With ωB97M-V//ωB97X-D3(BJ), we obtain for the gas-phase dissociation TiCp(OMe) → TiCp + OCH3 (remark: not checked against measurements; a ground state's spin is unsure) a bond dissociation energy at 0 K of 4.99 eV.